At the binary-encounter-Bethe (BEB) theory on G0W0 levels//ωB97X-D3(BJ) level, gaseous ZrCl3(OSiH3) (name: trichloro(siloxo)zirconium) (remark: not checked against measurements) shows a rate coefficient for ionization by electron impact (Maxwell–Boltzmann distribution, k_BT_e = 2 eV) of 3e-16 m³/s, a rate coefficient for ionization by electron impact (Maxwell–Boltzmann distribution, k_BT_e = 3 eV) of 3.2e-15 m³/s, a rate coefficient for ionization by electron impact (Maxwell–Boltzmann distribution, k_BT_e = 5 eV) of 2.4e-14 m³/s and a rate coefficient for ionization by electron impact (Maxwell–Boltzmann distribution, k_BT_e = 10 eV) of 1.4e-13 m³/s. According to rev-vdW-DF2 on r²SCAN+rVV10 geometries, the reaction B-N + HBr → B-Br + H-N of one molecule with one B-N bond in Si<sub>28</sub>B<sub>24</sub>N<sub>54</sub>C<sub>8</sub>H<sub>10</sub> model of amorphous SiBCN with 8 at.% hydrogen (one typical site, d(B–N) = 1.44 Å, attacked B bound to 2 N + 1 C, leaving N to 2 B + 1 Si, ∠(attacked–leaving–neighbor) = 98°, 129°) (remark: not checked against measurements; the glass is a bond-switching model; this glass's gap and easiest reactions may be those of defects) has an energy of the pre-reaction complex relative to the gas-phase molecule and the bare glass of 2.09 eV. According to DD-PBE0 on HSE06 geometries, a pair made of an yttrium-on-zirconium substitution and hydrogen in an interstitial position in zircon (O<sub>4</sub>SiZr) (charge -1, spin 1/2, about C1 symmetry, nucleus: Si with 4 O at 1.59 to 1.68 Å, 3.9 Å from the atom with the most spin) (remark: this charge is never the stable one; the isotropic part lacks core polarization) has a ²⁹Si isotropic hyperfine coupling constant of -6.61 MHz and a ²⁹Si anisotropic hyperfine parameter b (with A∥ = a + 2b) of -0.54 MHz. At the HISS level, interstitial H close to the interface of HfO<sub>2</sub> on the In-terminated (001) surface of InAs (4.7 Å into the amorphous HfO2 from interface 2, the lower cation-terminated (001) face of InAs against HfO2, bonded to 1 O at charge +1, bonded to 2 Hf at charge -1) (remark: one site in one model; one charge is only metastable; the same calculation in HSE06 missed its lab check) shows a (+1/0) charge transition level above the VBM of InAs of 3.07 eV, a (+1/-1) charge transition level above the VBM of InAs of 1.35 eV and a (0/-1) charge transition level above the VBM of InAs of -0.38 eV. At the r²SCAN+rVV10 level, the removal of one surface atom as H2O(g) on fluorinated monoclinic HfO<sub>2</sub> (001) surface with 7.6 F in bridging sites per nm², after 5.7 HF per nm² adsorbed (periodic surface cell, 1.05 nm² in area) (remark: not checked against measurements; a rebuilt layer, which a real surface needn't reach; an upper bound; the starting surface has a lower form) shows a removal energy of the most easily removed site found, with surface species providing any ligands of 1.20 eV. According to r²SCAN+rVV10, a C atom (in C4F5; bonded to 2 F and C; C-F 1.30 to 1.31 Å, C-C 1.34 Å) of reacted hexafluorobutadiene (split into C4F5 (on Si) and F (on Si)) on Si(100)-(2×1), with one F on each dimer atom (coverage 0.85 per nm²) (remark: other products may be lower) has a z coordinate relative to the highest non-hydrogen atom of the slab without adsorbate of 1.1 Å. At the RPBE//r²SCAN+rVV10 level, the reaction 1/2 Cl2(g) → Cl(surface) on Cl-covered Au(100) at a coverage of 11.9 Cl atoms/nm², starting from the clean surface (periodic surface cell, 1.34 nm² in area) (remark: r2SCAN+rVV10 missed its lab check; a rebuilt layer, which a real surface needn't reach) shows an avg. reaction energy, zero to current coverage of -0.48 eV and a mean energy change of the reaction on going from 8.9 nm⁻² to this coverage of -0.36 eV. According to transition-state theory on rev-vdW-DF2//r²SCAN+rVV10, the reaction N-H* + SiCl4 → N-SiCl3* + HCl (first ligand exchange) on AlN(10-10) fully covered by NH<sub>2</sub> on the top Al sites and H on the top N sites, one per site (slab model with a 0.93 nm² lateral cell) (remark: r2SCAN+rVV10 missed its lab check on barriers; the products lie above the transition state; the saddle may be that of another motion) has a log10 of the rate constant in s⁻¹ from the adsorbed state at 300 °C of 8.6 and a log10 of the rate constant in s⁻¹ from the adsorbed state at 400 °C of 9.2.